First-principles data

We ran r²SCAN on Ga2IrNi in No. 123 (remark: metallic, and in good metals electrons carry most of the heat) and found that its B/G is 3.35, its speed of sound (longitudinal) is 4.78 km s⁻¹, its vt is 2.21 km s⁻¹, its mean acoustic wave velocity is 2.49 km s⁻¹, its θD is 316 K and its minimum lattice thermal conductivity κ_min is 0.93 W/m·K.